{"compound": "RbMg4Sb3", "space_group": "R-3m", "system": "Bi substituting for Mg (4-fold site), 1 in 16", "method": "LAK", "remark": "doubtful: it includes the strain energy of another functional's geometry", "substitution energy E_sub [eV]": 2.1}
{"compound": "Ag2Al", "space_group": "P4/nmm", "system": "(001) surface, 12.0 Å film", "method": "PBEsol", "density of electronic states g(E) within roughly 0.2 eV on either side of the Fermi level [states/eV per atom]": 0.431}
{"compound": "tetragonal Ni4Zn", "space_group": "I4/m", "system": "(110)-oriented surface, 7.8 Å film", "method": "PBEsol", "net spin moment [μB per atom]": 0.3}
{"compound": "trigonal Fe2Co2PtNi", "space_group": "P-3m1", "system": "(10-10)-oriented surface, 10.5 Å film", "method": "r2SCAN", "work function Φ [eV]": 4.2}